Simulation summary

As4Se2S3 (C2/c) / revPBE0 / energy at which optical absorption first reaches 10 per micrometre 2.908 eV / optical reflectivity at a wavelength of 589 nm 25.99 % / refractive index n (λ = 589 nm) 3.080 / refractive index n (λ = 193 nm) 2.277 / k (193 nm) 1.797
CsAgCdS2 (I-4m2) / GW (G0W0@r²SCAN) / energy at which optical absorption first reaches 10 per micrometre 3.401 eV / optical reflectivity at a wavelength of 589 nm 16.86 % / refractive index n (λ = 589 nm) 2.393 / k (589 nm) 0.003 / refractive index n (λ = 193 nm) 2.421 / k (193 nm) 1.098
ScAg2InS4 (P2/m) / PBEsol / energy at which optical absorption first reaches 10 per micrometre 2.363 eV / optical reflectivity at a wavelength of 589 nm 29.48 % / refractive index n (λ = 589 nm) 3.334 / k (589 nm) 0.355 / refractive index n (λ = 193 nm) 1.577 / k (193 nm) 1.738
post-perovskite MgGeO3 (Cmcm), +1% biaxial strain in the (100) plane / PBEsol / energy at which optical absorption first reaches 10 per micrometre 4.312 eV / optical reflectivity at a wavelength of 589 nm 12.43 % / refractive index n (λ = 589 nm) 2.089 / k (589 nm) 0.000 / refractive index n (λ = 193 nm) 2.345 / k (193 nm) 0.430; vs observed: unstrained MgGeO3 (phase not stated): refractive index 1.755 (at 589 nm, middle principal value)
Kr (Fm-3m) / MVS / energy at which optical absorption first reaches 10 per micrometre 9.629 eV / optical reflectivity at a wavelength of 589 nm 2.193 % / refractive index n (λ = 589 nm) 1.348 / k (589 nm) 0.000 / refractive index n (λ = 193 nm) 1.419 / k (193 nm) 0.000; vs observed: Kr (solid, Fm-3m): refractive index 1.367 (at 589 nm, 67 K)
ZnN6 (C2), at a pressure of 4 GPa / PBEsol / energy at which optical absorption first reaches 10 per micrometre 3.595 eV / optical reflectivity at a wavelength of 589 nm 15.99 % / refractive index n (λ = 589 nm) 2.332 / k (589 nm) 0.000 / refractive index n (λ = 193 nm) 0.906 / k (193 nm) 1.834
CN6O (Pnma), at a pressure of 2 GPa / rev-vdW-DF2 / energy at which optical absorption first reaches 10 per micrometre 3.499 eV / optical reflectivity at a wavelength of 589 nm 14.20 % / refractive index n (λ = 589 nm) 2.209 / k (589 nm) 0.000 / refractive index n (λ = 193 nm) 1.394 / k (193 nm) 1.734
Mg4ZnHgAs4 (P3m1), under uniaxial strain of -3% in the [0001] direction / r2SCAN / energy at which optical absorption first reaches 10 per micrometre 1.732 eV / optical reflectivity at a wavelength of 589 nm 41.02 % / refractive index n (λ = 589 nm) 4.233 / k (589 nm) 1.150 / refractive index n (λ = 193 nm) 1.146 / k (193 nm) 2.582
BaBiCuTe3 (Cmcm) / HSE06 / energy at which optical absorption first reaches 10 per micrometre 2.121 eV / optical reflectivity at a wavelength of 589 nm 39.63 % / refractive index n (λ = 589 nm) 4.352 / k (589 nm) 0.437 / refractive index n (λ = 193 nm) 1.405 / k (193 nm) 2.095
Sr2CoZnO2S2 (P3m1) / BEEF-vdW / energy at which optical absorption first reaches 10 per micrometre 2.854 eV / optical reflectivity at a wavelength of 589 nm 14.60 % / refractive index n (λ = 589 nm) 2.226 / k (589 nm) 0.140 / refractive index n (λ = 193 nm) 2.304 / k (193 nm) 1.241
CuSO4 (C2/c) / PBEsol / energy at which optical absorption first reaches 10 per micrometre 1.610 eV / optical reflectivity at a wavelength of 589 nm 10.89 % / refractive index n (λ = 589 nm) 1.826 / k (589 nm) 0.458 / refractive index n (λ = 193 nm) 1.944 / k (193 nm) 0.062; vs observed: CuSO4 (hydrocyanite, orthorhombic): refractive index 1.733 (at 589 nm, single value listed)
TiS2O6 (P-3m1) / r²SCAN+D3(BJ) / energy at which optical absorption first reaches 10 per micrometre 3.119 eV / optical reflectivity at a wavelength of 589 nm 16.02 % / refractive index n (λ = 589 nm) 2.335 / k (589 nm) 0.000 / refractive index n (λ = 193 nm) 1.076 / k (193 nm) 0.305
Ba2AgLiTe2F2 (P-4m2) / DD-RSH-CAM / energy at which optical absorption first reaches 10 per micrometre 4.063 eV / optical reflectivity at a wavelength of 589 nm 15.59 % / refractive index n (λ = 589 nm) 2.305 / k (589 nm) 0.000 / refractive index n (λ = 193 nm) 1.771 / k (193 nm) 2.068
CO2 (Cmce) / r²SCAN+D3(BJ) / energy at which optical absorption first reaches 10 per micrometre 8.411 eV / optical reflectivity at a wavelength of 589 nm 4.676 % / refractive index n (λ = 589 nm) 1.552 / k (589 nm) 0.000 / refractive index n (λ = 193 nm) 1.775 / k (193 nm) 0.000; vs observed: CO2 (solid, Pa-3): refractive index 1.41 (at 589 nm)
TlYbF3 (Pm-3m), lattice fixed to that of CsYbF3 / r2SCAN / energy at which optical absorption first reaches 10 per micrometre 5.084 eV / optical reflectivity at a wavelength of 589 nm 7.434 % / refractive index n (λ = 589 nm) 1.750 / k (589 nm) 0.000 / refractive index n (λ = 193 nm) 2.182 / k (193 nm) 0.892
InBiSb2S3Te3 (Pm) / rev-vdW-DF2 / energy at which optical absorption first reaches 10 per micrometre 1.007 eV / optical reflectivity at a wavelength of 589 nm 59.83 % / refractive index n (λ = 589 nm) 4.310 / k (589 nm) 3.837 / refractive index n (λ = 193 nm) 1.394 / k (193 nm) 1.501
α-PbO2-type SnO2, (100)-plane biaxial strain: -1.5% / HSE06 / energy at which optical absorption first reaches 10 per micrometre 5.016 eV / optical reflectivity at a wavelength of 589 nm 10.22 % / refractive index n (λ = 589 nm) 1.940 / k (589 nm) 0.000 / refractive index n (λ = 193 nm) 2.166 / k (193 nm) 0.353; vs observed: unstrained SnO2 (tetragonal, P42/mnm): refractive index 1.997 (293 K)
double perovskite Sr2AlTaO6, (110)-plane biaxial strain: +1% / r²SCAN0 / energy at which optical absorption first reaches 10 per micrometre 6.846 eV / optical reflectivity at a wavelength of 589 nm 9.975 % / refractive index n (λ = 589 nm) 1.923 / k (589 nm) 0.000 / refractive index n (λ = 193 nm) 2.427 / k (193 nm) 0.021
NiN4H6O4 (C2/m) / r2SCAN / energy at which optical absorption first reaches 10 per micrometre 2.947 eV / optical reflectivity at a wavelength of 589 nm 12.38 % / refractive index n (λ = 589 nm) 2.085 / k (589 nm) 0.021 / refractive index n (λ = 193 nm) 0.763 / k (193 nm) 1.040
Mg7MnO8 (P4/mmm) / mBJ / energy at which optical absorption first reaches 10 per micrometre 6.780 eV / optical reflectivity at a wavelength of 589 nm 5.908 % / refractive index n (λ = 589 nm) 1.642 / k (589 nm) 0.000 / refractive index n (λ = 193 nm) 1.892 / k (193 nm) 0.042
chalcopyrite AgGaSe2, shear strain of +3.38% between the [001] and [110] directions / r²SCAN50 / energy at which optical absorption first reaches 10 per micrometre 4.480 eV / optical reflectivity at a wavelength of 589 nm 16.11 % / refractive index n (λ = 589 nm) 2.341 / k (589 nm) 0.000 / refractive index n (λ = 193 nm) 2.806 / k (193 nm) 1.111; vs observed: unstrained AgGaSe2 (chalcopyrite, I-42d): refractive index 2.57
KCO2H (Cmcm) / mBJ / energy at which optical absorption first reaches 10 per micrometre 7.357 eV / optical reflectivity at a wavelength of 589 nm 2.908 % / refractive index n (λ = 589 nm) 1.411 / k (589 nm) 0.000 / refractive index n (λ = 193 nm) 1.570 / k (193 nm) 0.000
cubic Si3N4, (111)-plane biaxial strain: +1.5% / PBEsol / energy at which optical absorption first reaches 10 per micrometre 5.507 eV / optical reflectivity at a wavelength of 589 nm 16.97 % / refractive index n (λ = 589 nm) 2.401 / k (589 nm) 0.000 / refractive index n (λ = 193 nm) 3.198 / k (193 nm) 0.480; vs observed: unstrained Si3N4 (phase not stated): refractive index 2.1 (crystalline)
Zn3Al2S5Se (R3), (0001)-plane biaxial strain: +1% / PBEsol / energy at which optical absorption first reaches 10 per micrometre 3.457 eV / optical reflectivity at a wavelength of 589 nm 21.26 % / refractive index n (λ = 589 nm) 2.711 / k (589 nm) 0.001 / refractive index n (λ = 193 nm) 2.438 / k (193 nm) 2.054
Cs2NaSbF6 (Fm-3m) / PBE0 / energy at which optical absorption first reaches 10 per micrometre 6.330 eV / optical reflectivity at a wavelength of 589 nm 5.191 % / refractive index n (λ = 589 nm) 1.590 / k (589 nm) 0.000 / refractive index n (λ = 193 nm) 2.605 / k (193 nm) 0.386
K2SrPbSi2O7 (P3) / MN12-SX / energy at which optical absorption first reaches 10 per micrometre 4.898 eV / optical reflectivity at a wavelength of 589 nm 7.490 % / refractive index n (λ = 589 nm) 1.754 / k (589 nm) 0.000 / refractive index n (λ = 193 nm) 1.926 / k (193 nm) 0.559
Cu3AsS4 (I-42m), at a pressure of 1.5 GPa / r2SCAN / energy at which optical absorption first reaches 10 per micrometre 0.828 eV / optical reflectivity at a wavelength of 589 nm 29.41 % / refractive index n (λ = 589 nm) 3.138 / k (589 nm) 0.812 / refractive index n (λ = 193 nm) 2.346 / k (193 nm) 1.288; vs observed: Cu3AsS4 (enargite, Pmn21) at ambient pressure: refractive index 3.12 (greatest principal value)
TlAlW2O8 (P-3m1) / PBEsol0 / energy at which optical absorption first reaches 10 per micrometre 7.059 eV / optical reflectivity at a wavelength of 589 nm 8.517 % / refractive index n (λ = 589 nm) 1.824 / k (589 nm) 0.000 / refractive index n (λ = 193 nm) 2.300 / k (193 nm) 0.000
InBiSi2O7 (C2) / B3PW91 / energy at which optical absorption first reaches 10 per micrometre 5.823 eV / optical reflectivity at a wavelength of 589 nm 8.898 % / refractive index n (λ = 589 nm) 1.850 / k (589 nm) 0.000 / refractive index n (λ = 193 nm) 2.276 / k (193 nm) 0.439
Al4CO4 (Cmc2_1) / TASK / energy at which optical absorption first reaches 10 per micrometre 7.057 eV / optical reflectivity at a wavelength of 589 nm 6.243 % / refractive index n (λ = 589 nm) 1.666 / k (589 nm) 0.000 / refractive index n (λ = 193 nm) 1.979 / k (193 nm) 0.091; vs observed: Al4CO4 (orthorhombic): refractive index 1.985 (at 589 nm, least principal value)
ordered MgSe0.5S0.5 (Pmc2_1) / r2SCAN / energy at which optical absorption first reaches 10 per micrometre 4.919 eV / optical reflectivity at a wavelength of 589 nm 13.18 % / refractive index n (λ = 589 nm) 2.140 / k (589 nm) 0.000 / refractive index n (λ = 193 nm) 2.574 / k (193 nm) 1.758
Na2HF (P4/mmm) / LDA / energy at which optical absorption first reaches 10 per micrometre 4.731 eV / optical reflectivity at a wavelength of 589 nm 5.681 % / refractive index n (λ = 589 nm) 1.626 / k (589 nm) 0.000 / refractive index n (λ = 193 nm) 1.343 / k (193 nm) 1.283